First-principles data

Within HSE06, Hf2 Si1 [I4/mcm] (remark: not checked against measurements) is found to have a Sharvin conductance per unit area through the (001) plane of 0.483 ×10¹⁵ S/m², a Sharvin conductance per unit area through the (100) plane of 0.252 ×10¹⁵ S/m², a Sharvin conductance per unit area through the (110) plane of 0.246 ×10¹⁵ S/m², a Sharvin conductance per unit area through the (101) plane of 0.423 ×10¹⁵ S/m², a Sharvin conductance per unit area through the (111) plane of 0.385 ×10¹⁵ S/m² and an average Sharvin conductance per unit area over all plane orientations of 0.347 ×10¹⁵ S/m².
ScNiGe [Pnma] (r2SCAN structure, axes b < a < c) was studied in r²SCAN+SOC, where its Sharvin conductance per unit area through the (111) plane equals 0.511 ×10¹⁵ S/m².
CrB-type YSi was studied in RPBE (remark: not checked against measurements), where its Sharvin conductance per unit area through the (111) plane equals 0.516 ×10¹⁵ S/m² and its average Sharvin conductance per unit area over all plane orientations equals 0.422 ×10¹⁵ S/m².
Within r²SCAN+SOC, MnP-type PdGe (r2SCAN structure, axes b < a < c) is found to have a Sharvin conductance per unit area through the (001) plane of 0.400 ×10¹⁵ S/m², a Sharvin conductance per unit area through the (100) plane of 0.521 ×10¹⁵ S/m², a Sharvin conductance per unit area through the (010) plane of 0.478 ×10¹⁵ S/m², a Sharvin conductance per unit area through the (110) plane of 0.515 ×10¹⁵ S/m², a Sharvin conductance per unit area through the (101) plane of 0.504 ×10¹⁵ S/m² and a Sharvin conductance per unit area through the (011) plane of 0.475 ×10¹⁵ S/m².